bare Mo(110) versus AlN(0001), with NH2 on three in four of the top Al atoms and NH3 on the rest, initial uptake of MoCl5 after the inhibitor (dimethylamino)trimethylsilane (100 Pa; a layer with a one-molecule gap in each cell wherever it stays), precursor at 10 Pa; transition-state theory on optB88-vdW//r2SCAN+rVV10 (no better than guessing on published processes) (remark: r2SCAN+rVV10 missed its lab check on sticking probabilities; first steps on ideal surfaces, not a film's selectivity; this approach missed its lab check on selectivity; uptake on AlN may be too low; uptake on Mo(110) may be too high); decadic logarithm of the uptake rate ratio r(Mo(110))/r(AlN) at 250 °C 2.9; decadic logarithm of the uptake rate ratio r(Mo(110))/r(AlN) at 400 °C 3.4; decadic logarithm of the uptake rate ratio r(Mo(110))/r(AlN) at 550 °C 3.6